Calculated properties

WC gives Ni₂AsPO₈ [Imm2] (remark: doubtful: it includes the strain energy of another functional's geometry) an enthalpy of mixing ΔH_mix from the I41md end members NiAsO₄ and NiPO₄ of 3.892 meV/atom.